{"formula": "CTe14", "sg": "R-3m", "xc": "rVV10", "photon energy at which the absorption coefficient reaches 10 μm⁻¹ [eV]": 0.784, "reflectivity at 589 nm [%]": 53.33, "real part of the complex refractive index at 589 nm": 2.885, "imaginary refractive index (589 nm)": 3.104, "real part of the complex refractive index at 193 nm": 1.591, "imaginary refractive index (193 nm)": 1.594}
{"formula": "Zr2GeBiTe2", "sg": "P-4m2, no. 115", "xc": "rSCAN", "remark": "doubtful: it includes the strain energy of another functional's geometry", "E_f [eV per atom]": -0.7}
{"formula": "Mg2Ru3O8", "sg": "C2/m, no. 12", "xc": "SevenNet-l3i5 (machine-learned potential)", "remark": "doubtful: the cell is unstable against strain in DFT", "K_0 [GPa]": 140}
{"formula": "TiIr2Al", "sg": "Fm-3m, no. 225", "xc": "GW (G₀W₀@PBEsol)", "DOS near E_F (about ±0.2 eV) [states/eV per atom]": 1.080, "mean Fermi velocity ⟨v_F⟩ [10⁵ m/s]": 2.611}
{"formula": "K2MnGeF6", "sg": "R-3, no. 148", "case": "(0001) plane strained biaxially by +1%", "xc": "hybrid DFT (HSE06)", "calculated VBM–CBM gap [eV]": 4.2}
{"formula": "Be2Mg3SSe4", "sg": "I-4m2, no. 119", "xc": "DFT-PBEsol", "softest optical mode frequency at q = 0 (negative if unstable) [cm-1]": 42.17}
{"formula": "BaCaSc4O8", "sg": "F-43m, no. 216", "xc": "SevenNet-0 (machine-learned potential)", "softest optical mode frequency at q = 0 (negative if unstable) [cm-1]": 118.8}
{"formula": "CaMgAuSi2", "sg": "I-4m2, no. 119", "xc": "DFT (r2SCAN)", "elastic constant C33 [GPa]": 174.7, "elastic constant C44 [GPa]": 58.00, "isotropic Poisson ratio (VRH)": 0.238, "aggregate compressional wave velocity V_P [km/s]": 5.213, "shear sound speed (polycrystalline) [km/s]": 3.057, "θ_D from elastic constants [K]": 376.4}